Within HSE06, the S_N–Si_B pair in boron nitride (space group F4̄3m) (in its lowest form at each charge) (remark: the pair may not be bound; not checked against measurements) is found to have a CTL (+2/+1) referenced to the valence band edge, cell volume changed hydrostatically by -1.5% of 4.279 eV, a CTL (+2/+1) referenced to the valence band edge, cell volume changed hydrostatically by +1.5% of 4.263 eV, a thermodynamic transition level +2/+1 above the valence band edge for -2% biaxial strain on (001), in the most stable defect orientation of 4.177 eV, a thermodynamic transition level +2/+1 above the valence band edge for +2% biaxial strain on (001), in the most stable defect orientation of 4.069 eV, an ε(+2/+1) − E_VBM for the lowest-energy orientation under [110] uniaxial stress at -1% strain of 4.206 eV and an ε(+2/+1) − E_VBM for the lowest-energy orientation under [110] uniaxial stress at +1% strain of 4.205 eV.

Within r²SCAN, an O atom (bonded to 2 In and 2 Zn; 3.00 Å from the defect) at an O vacancy (charge 0; the missing O was bonded to 2 In and 2 Zn; nearest metals In at 1.5 Å, Zn at 1.9 Å, Zn at 2.4 Å, In at 2.5 Å and Zn at 2.9 Å) in indium zinc oxide (amorphous, 1 In per 2 Zn) (remark: such values missed their lab check; a learned potential made the glass; includes a lasting rearrangement of the glass) is found to have a ¹⁷O quadrupole coupling constant (C_Q) of -2.48 MHz and a quadrupole asymmetry parameter η of 0.08.

Within RPBE, a single tantalum adatom on titanium (0001) subjected to 1.5% in-plane biaxial compression (remark: the same calculation in r2SCAN+rVV10 missed its lab check on metal adatoms; functionals disagree on its spin) is found to have an E_ads (vs. isolated atom, negative = bound) of -5.606 eV.

the bimolecular gas-phase exchange MoO₂Cl₂ + SiF₄ → MoO₂ClF + SiClF₃ was studied in transition-state theory with Eckart tunneling on PW6B95-D3(BJ)//ωB97X-D3(BJ) (remark: not checked against measurements), where its log₁₀ of the second-order rate constant (cm³ molecule⁻¹ s⁻¹) in the infinite-pressure limit at 100 °C equals -29.0, its log₁₀ of the second-order rate constant (cm³ molecule⁻¹ s⁻¹) in the infinite-pressure limit at 200 °C equals -26.0, its log₁₀ of the second-order rate constant (cm³ molecule⁻¹ s⁻¹) in the infinite-pressure limit at 300 °C equals -24.0 and its log₁₀ of the second-order rate constant (cm³ molecule⁻¹ s⁻¹) in the infinite-pressure limit at 400 °C equals -22.5.

Within binary-encounter-Bethe (BEB) theory on G0W0 levels//ωB97X-D3(BJ), gaseous MoCpCl(CO) (name: carbonylchloro(cyclopentadienyl)molybdenum) (remark: not checked against measurements) is found to have a total electron impact ionisation cross-section at 8 eV of 0.142 Å², a total electron impact ionisation cross-section at 10 eV of 0.923 Å², a total electron impact ionisation cross-section at 12 eV of 2.31 Å², a total electron impact ionisation cross-section at 15 eV of 5.08 Å², a total electron impact ionisation cross-section at 20 eV of 10.3 Å² and a total electron impact ionisation cross-section at 30 eV of 17.5 Å².

Within LAK on r2SCAN geometries, an O atom (bonded to 2 In and 2 Ga; to 1 In and 2 Ga without the defect; 3.98 Å from the defect) at an O vacancy (charge +2; the missing O was bonded to 1 In and 2 Ga; nearest metals In at 1.9 Å, Ga at 2.2 Å, Ga at 2.7 Å, Ga at 3.4 Å and Ga at 3.5 Å) in amorphous In-Ga-Zn oxide (In:Ga:Zn = 3:2:1) (remark: such values missed their lab check; a learned potential made the glass; includes a lasting rearrangement of the glass; the sign means little, as η is near 1) is found to have a ¹⁷O quadrupole coupling constant (C_Q) of -3.04 MHz.

Within r2SCAN+rVV10, layered hexagonal (held flat) Al0.75Sc0.25N with Mg on 8.33% of the cation sites and Zr on 8.33% of the cation sites (stress-free, one quasi-random Al28Sc12Zr4Mg4N48 cell) is found to have an effective coordination of Al atoms of 4.4, an average bond distance of Al to its bonded neighbors of 1.973 angstrom, an effective coordination of Zr atoms of 4.8, an average bond distance of Zr to its bonded neighbors of 2.099 angstrom, an effective coordination of Sc atoms of 4.8 and an average bond distance of Sc to its bonded neighbors of 2.117 angstrom.

interstitial O near the interface of amorphous Al2O3 on amorphous InGaZnO4 (0.9 Å into the amorphous Al2O3 from interface 2, bonded to 2 O at charge +2, bonded to 3 Al at charge -2) was studied in HISS (remark: one site in one model; not converged with the cell's size; the same calculation in HSE06 missed its lab check), where its effective electron correlation energy, U_eff, of the defect in charge state -1 equals -0.90 eV.

Within harmonic transition-state theory on rev-vdW-DF2, Si₃H₈(ads) → SiH₃SiHSiH₃(ads) + H(ads) on C54 TiSi₂(111) (Si termination, CH₃CH(CH₃)O precoverage 4.4 nm⁻²) (1.36 nm² cell) (remark: this method missed its lab check on clean surfaces' barriers; the surface itself rearranges; the layer rearranges into a lower form than its reference; an adsorbed state may be short-lived; it may split as it lands; the layer has a lower arrangement that the search missed; counts from the reactant's rearranged layer; the top may be too high, as its layer is in a higher form than the reactant's; the search may have missed a lower arrangement of the layer) is found to have a decadic logarithm of the forward rate coefficient in s⁻¹ at 200 °C of -11.4, a decadic logarithm of the forward rate coefficient in s⁻¹ at 300 °C of -7.8 and a decadic logarithm of the forward rate coefficient in s⁻¹ at 400 °C of -5.2.

the reaction CH3CH2OH* → CH3CHOH* + H* on Rh(111) precovered with 1.9 (Cp) per nm² (1.57 nm² cell) was studied in harmonic transition-state theory on RPBE//rev-vdW-DF2 (remark: the reactant is unbound in this method, so this means little), where its decadic logarithm of the forward rate coefficient in s⁻¹ at 200 °C equals 6.6, its decadic logarithm of the forward rate coefficient in s⁻¹ at 300 °C equals 7.7 and its decadic logarithm of the forward rate coefficient in s⁻¹ at 400 °C equals 8.5.

Within r2SCAN-D4//ωB97X-D3(BJ), the gas-phase dissociative ionization e⁻ + LaCp2(SiH3) → LaCp(SiH3) + Cp⁺ + 2 e⁻ (remark: not checked against measurements) is found to have a thermochemical threshold at 0 K of 12.37 eV.

Within r²SCAN, antipolar orthorhombic (Pbca) ZrO₂ doped with 6.25 cat.% La, charge-compensated by oxygen vacancies on 1.56% of the O sites (clamped to the polar phase's (001) plane at 0% biaxial strain, in its own lowest orientation, one quasi-random Zr30La2O63 cell) (remark: not checked against measurements) is found to have a film energy relative to the polar orthorhombic phase (Pca2_1) film of -1.1 meV per formula unit.

The band of the Hf-Cl stretch of Cl bonded to Hf (the lower in wavenumber of 2 such; one mode per cell) at the reacting site after the step N-H* + HfCl4 → N-HfCl3* + HCl on β-Si3N4(10-10) with 4.5 NH2 and 4.5 NH per nm² (1.3 nm² cell) was studied in r2SCAN+rVV10 (remark: the product may have lower forms), where its average bond length for the stretching mode equals 2.438 angstrom and its Cartesian interatomic force constant along the bond equals 7.8 eV/Å².

a slab model of the orthorhombic Pca21 Hf₀.₅Zr₀.₅O₂ (101) surface (free-standing, 8 cation layers) (polar axis c, Hf and Zr in alternate planes, with 1 × (O replaced by N on the positive face and O replaced by F on the negative face) per 37 Å² cell) was studied in r2SCAN+rVV10 (remark: not checked against measurements; the bare film is only metastable), where its energy change from the bare film (per pair of charges put on the faces, taking up HF and NH3 and giving off H2O, negative if favorable) equals -0.226 eV and its IE shift vs. bare film (from bulk Ev, avg. of both faces) equals 0.46 eV.

Within r²SCAN, a Zn atom (bonded to 4 O; 3.65 Å from the defect) at interstitial H (charge -1; as H on metal; nearest metals Zn at 1.7 Å, Zn at 1.8 Å, Zn at 1.9 Å, Ga at 3.5 Å and In at 3.5 Å) in a-In–Ga–Zn–O with cation ratio In:Ga:Zn = 2:1:3 (remark: such values missed their lab check; a learned potential made the glass; usually not the lowest form at this charge; includes a lasting rearrangement of the glass; the sign means little, as η is near 1) is found to have a C_Q(⁶⁷Zn) of -16.0 MHz and a quadrupole asymmetry parameter η of 0.99.

P6_3mc ZnO with a substitutional Lu_Zn concentration of 5.9×10²⁰ cm⁻³ (1.39% of Zn sites) (periodic array of neutral dopants, at the undoped r2SCAN lattice, no spin-orbit coupling) was studied in LAK on r2SCAN geometries (remark: not checked against measurements), where its doping-induced shift of the lowest sublevel of the split valence band edge equals -0.265 eV, its weight of the lowest split VBM level in the spectral function equals 11 %, its valence band edge shift due to doping (second split component from the bottom) equals 0.013 eV and its spectral weight in the next-to-lowest level arising from valence band edge splitting equals 84 %.